DD-r2SCANH with spin-orbit coupling run on chalcopyrite CuGaS2 (I-42d) finished: offset of the lowest direct gap above the band gap computed with DD-r²SCANH = 0.00 eV
DFT (r2SCAN) run on Ni3Pd4 (R-3m) finished: volumetric mass density = 10.62 g/cc, energy above the convex hull of competing phases = 30 meV per atom, cohesive energy = 4.32 eV per atom, total DOS at the Fermi energy = 0.42 per eV per atom
r2SCAN+rVV10 run on Sr2Pd3Bi5 intermetallic (Cmc2_1) finished: shear elastic modulus = 22 GPa, E-modulus = 59 GPa
r2SCAN+rVV10, from the optical spectrum run on In3Te2Se2 (C2/m), wavelength: 633, thickness: 10 finished: plasma frequency of the conduction electrons = 3.47 eV
r2SCAN, from the optical spectrum run on Nb3C (niobium carbide) (Pmmn) finished: plasma frequency of the conduction electrons = 3.85 eV
HSE06+D3 run on In3Al5O12 (Ia-3d) finished: calculated min. direct gap = 4.53 eV, calculated energy gap including spin-orbit interaction = 4.46 eV, volumetric mass density = 5.52 g/cc, energy above the convex hull of competing phases = 64 meV per atom
hybrid DFT (HSE06) run on NaSi2N3 (Cmc2_1) finished: E_form = -1.10 eV per atom
DFT (r2SCAN) run on Fe6Ge2B (P-62m), (10-10) slab finished: WF = 4.63 eV
Boltzmann equation in r2SCAN run on Ca3Al2P4 (calcium aluminum phosphide) (C2/c) finished: relative coherence contribution to the lattice thermal conductivity at 300 K (BTE, r2SCAN) = 13.07 %, ratio of largest to smallest principal lattice thermal conductivity at 300 K from the phonon Boltzmann equation at the r²SCAN level = 1.32, lattice thermal conductivity along the least conductive direction at 300 K (BTE, r2SCAN) = 2.21 W/m·K, mean phonon Γ/ω at 300 K (r2SCAN BTE) = 1.97 %, orientationally averaged κ_lat at 300 K from r2SCAN = 2.55 W/m·K
r2SCAN+rVV10 run on TlNb6Te3S5 (P-6), (10-10) slab finished: γ_surf = 0.92 J/m²
r2SCAN+U run on CaLa2CoO6 (calcium lanthanum cobalt oxide) (P2_1/c) finished: shear elastic modulus = 61 GPa, E-modulus = 160 GPa
hybrid DFT (HSE06) run on PbNd3O6 (lead neodymium oxide) (R-3), temperature: 300 finished: lattice thermal cond. κ_latt ∥ c (T = 300 K, HSE06, Boltzmann eq.) = 4.22 W/m·K